Simulation summary

BaCaMg2Ni (space group P4/mmm) / r2SCAN / 450 nm reflectance: 50 % / 550 nm reflectance: 52 % / 633 nm reflectance: 50 % / 650 nm reflectance: 50 %
La2Au3In5 (space group Cmc21) / r2SCAN / mean net atomic charge of La from Bader analysis: 1.50 e / mean net atomic charge of Au from Bader analysis: -1.30 e / mean net atomic charge of In from Bader analysis: 0.18 e
Zn3Al2SeS5 (space group R3) / r2SCAN / Pugh's ratio B/G: 1.84 / compressional wave velocity: 5.16 km/s / speed of sound (transverse waves): 2.90 km/s / mean sound velocity v_m: 3.22 km/s / Debye temp.: 347 K / theoretical minimum κ_L: 0.79 W/mK
Ca4TiN4 (space group P-1) / r2SCAN / C44: 42.3 GPa / C55: 48.4 GPa / C66: 59.9 GPa / C14: -4.8 GPa / C15: 8.5 GPa / C16: -8.7 GPa
TiPtCuGa (space group F-43m) / r2SCAN / bare conduction-electron plasma energy E_p: 1.92 eV / lowest plasmon frequency: 14.88 eV / onset of interband transitions: 0.89 eV / absorptance averaged over the solar spectrum in the opaque limit: 47 % / VLT (10 nm film): 26 % / interband ε_2 averaged over 800–2500 nm: 21
Mg16ZnAl12 (space group I-43m) / r2SCAN / zinc 3d occupation number per atom: 10 / barycentre of the filled part of the Zn 3d band referenced to the Fermi energy: -7.53 eV / aluminum 3p occupation number per atom: 3.0 / barycentre of the filled part of the Al 3p band referenced to the Fermi energy: -3.24 eV
MnPt5 (space group P-62m) / r2SCAN / main component V_zz of the EFG tensor at Mn: 0.57 ×10²¹ V/m² / quadrupole asymmetry parameter for manganese: 0.69 / unsigned quadrupole coupling constant (QCC) of Mn: 4.54 MHz / highest nuclear quadrupole resonance frequency of manganese: 1.27 MHz
MnAl (manganese aluminum) (space group Pmma) / r2SCAN (remark: metallic, and in good metals electrons carry most of the heat) / Pugh's ratio B/G: 1.35 / compressional wave velocity: 6.03 km/s / speed of sound (transverse waves): 3.68 km/s / mean sound velocity v_m: 4.07 km/s / Debye temp.: 502 K / theoretical minimum κ_L: 1.3 W/mK